Calculated properties

With r2SCAN+rVV10, we obtain for ordered BaTe₀.₅Se₀.₅ in R3m a calculated smallest direct gap of 2.49 eV and a calculated SOC-corrected band gap of 2.08 eV.

Calculations on Ta₂Ru₅AlB₂ in P4/mbm with r2SCAN meta-GGA yield a PDOS(EF) of tantalum 5d orbitals per eV per atom of Ta of 0.44, a PDOS(EF) of ruthenium 4d orbitals per eV per atom of Ru of 0.46, a PDOS(EF) of aluminum 3p orbitals per eV per atom of Al of 0.090 and a PDOS(EF) of boron 2p orbitals per eV per atom of B of 0.074.

With r2SCAN meta-GGA, we obtain for Ba₃Zn₈In₃ in Immm a heat of formation of -0.25 eV/atom.

With r2SCAN meta-GGA, we obtain for Zr2Zn3Al in Fmmm a dip position in the reflection spectrum of 400 nm and a minimum reflectance of the dip of 38 %.

With r2SCAN meta-GGA, we obtain for Bi₂SF₄ in P4₂/mnm a pressure coefficient of the band gap dE_g/dP of -9.9 meV/GPa, a calculated derivative of the band gap with respect to ln V of 1.06 eV, a calculated change in the smallest direct energy gap per unit volumetric strain of 0.60 eV and a bulk modulus −V(∂P/∂V) of 107 GPa.

Calculations on CrPuS₃ in Pnma with r2SCAN meta-GGA yield a spontaneous magnetization of 0.62 T and a degree of spin polarisation at the Fermi energy of 100 %.

Calculations on Ca₂CoRh₂Ir₂B₄ in Fmmm with r2SCAN meta-GGA yield an absorptive part of the interband relative permittivity at 0.5 eV of 16, an absorptive part of the interband relative permittivity at 0.75 eV of 16, an absorptive part of the interband relative permittivity at 1 eV of 20, an absorptive part of the interband relative permittivity at 1.25 eV of 24, an absorptive part of the interband relative permittivity at 1.5 eV of 30 and an absorptive part of the interband relative permittivity at 2 eV of 22.

Calculations on BaIr2B2 in I4/mmm with r2SCAN meta-GGA yield a zz component of the Ba electric-field-gradient tensor in its principal axis system of -20.3 ×10²¹ V/m², an asymmetry parameter of the electric field gradient at Ba of 0.00, an absolute value of the nuclear quadrupole coupling constant of barium of 116 MHz, a highest NQR transition frequency for Ba of 57.8 MHz, a zz component of the B electric-field-gradient tensor in its principal axis system of 1.28 ×10²¹ V/m² and an asymmetry parameter of the electric field gradient at B of 0.00.

Calculations on PbZnBP₂O₉ in P1̄ with r2SCAN meta-GGA yield a conduction-band density-of-states effective mass of 7.6 m_0, an effective DOS Nc (T = 300 K) of 5.2e+20 cm⁻³, a splitting between the lowest CB and the next like-spin CB of 0.00 eV, an E_CBM(opposite spin) − E_CBM of 4.00 eV, a hole mass of 4.7 m_0 and a hole density-of-states effective mass of 4.2 m_0.

Calculations on Ta₂Co₃Ni₂ in C2/m with r2SCAN meta-GGA yield a N(EF) including spin-orbit coupling of 0.62 per eV per atom and an E_coh with spin-orbit coupling of 5.58 eV/atom.

With r2SCAN+rVV10, we obtain for Li₂PdI₆ in P3̄1m an energy offset between the first and second valence bands of 0.00 eV.

With r2SCAN+rVV10, we obtain for Bi₃Sb₂ in Cm a heat of formation of -0.01 eV/atom.

Calculations on TbPt₄In in F4̄3m with r2SCAN meta-GGA yield an absorptive part of the interband relative permittivity at 3 eV of 14 and an absorptive part of the interband relative permittivity at 5 eV of 7.3.

With r2SCAN meta-GGA, we obtain for HfCoRuAl in F4̄3m a Pugh's ductility index (B/G) of 1.71, a compressional wave velocity of 5.85 km/s, a transverse speed of sound of 3.35 km/s, a Debye velocity of 3.73 km/s, a Debye temp. of 457 K and a minimum lattice contribution to the thermal conductivity of 1.2 W/mK.

With r2SCAN+rVV10, we obtain for C₂₀H₁₅NS in P2₁ a ⟨V_Bader⟩(C) of 11.1 Å3, a ⟨V_Bader⟩(H) of 6.4 Å3, a ⟨V_Bader⟩(N) of 13.1 Å3 and a ⟨V_Bader⟩(S) of 26.1 Å3.

With r2SCAN meta-GGA, we obtain for Y₂Co₃Ga₅ in Ibam an intraband plasma frequency of 1.75 eV, a Fermi velocity vF (rms) of 2.26 ×10⁵ m/s, a resistivity–mean free path product (ρλ) of 39.0 ×10⁻¹⁶ Ω m², a plasma frequency along the direction where it is lowest of 1.47 eV, a ħω_p (max) of 1.95 eV and a product of bulk resistivity and mean free path (ρ0λ) along the optimal axis of 31.3 ×10⁻¹⁶ Ω m².

With r2SCAN+rVV10, we obtain for Sr2CaYTe4 in P2/m a bulk modulus B0 of 45 GPa.

With r2SCAN+rVV10, we obtain for La4CSe2S in P2/m a reflectance at 450 nm of 19 %, a reflectance at 550 nm of 16 %, a reflectance at 633 nm of 22 % and a reflectance at 650 nm of 23 %.

With r2SCAN meta-GGA, we obtain for AgCuIn₁₀S₁₆ in P4̄m2 an energy offset between the first and second valence bands of 0.01 eV.

Calculations on IrIn₂SnBr in P4/mmm with r2SCAN+rVV10 yield a nearest-neighbour Ir–Sn distance of 2.50 angstrom, a nearest-neighbour Ir–In distance of 2.60 angstrom and a nearest-neighbour In–Br distance of 3.60 angstrom.

With r2SCAN+rVV10, we obtain for Ba3Rh2Bi4 in C2/m a ⟨V_Bader⟩(Ba) of 28.8 Å3, a ⟨V_Bader⟩(Rh) of 23.1 Å3 and a ⟨V_Bader⟩(Bi) of 37.3 Å3.

Calculations on RbMnICl₆ in Cm with r2SCAN+U+rVV10 shifted to the HSE06 gap yield a refractive index for 589 nm light polarised at an angle of 13° to the a-axis of 2.79, a refractive index nb at 589 nm of 2.56 and a principal refractive index at 589 nm (axis inclined 25° to c) of 2.87.

With r2SCAN meta-GGA, we obtain for Ti2MnIr2AuGa2 in Pmm2 a magnetic moment of 0.00 Bohr magnetons per atom.

With r2SCAN+rVV10, we obtain for C₁₆H₁₀Fe₄O₁₂S₄ in P1̄ a Fe 3d orbital occupancy per atom of 6.9, a centroid of the occupied Fe 3d PDOS (E_VBM = 0) of -1.93 eV, a H 1s orbital occupancy per atom of 0.7, a centroid of the occupied H 1s PDOS (E_VBM = 0) of -4.99 eV, a C 2p orbital occupancy per atom of 2.4 and a centroid of the occupied C 2p PDOS (E_VBM = 0) of -5.55 eV.